DFT results

MgNiZn2Ge in P4/nmm; DFT-PBEsol; calculated energy gap: 0.00 eV